Computed values

tetragonal Ga₈CoZr₂ (space group No. 123) | G0W0 from r2SCAN | lifetime of electrons at 2 eV by G0W0: 11.3 fs | inelastic mean free path of electrons at 2 eV by G0W0: 4.6 nm | inelastic mean free path of electrons at 5 eV by G0W0: 1.2 nm | lifetime of holes at 2 eV by G0W0: 8.9 fs | inelastic mean free path of holes at 2 eV by G0W0: 2.9 nm
rhombohedral GaTl₄Si₃Te₉ (space group No. 166) | r2SCAN+rVV10 | shear modulus: 5 GPa | Young's modulus: 15 GPa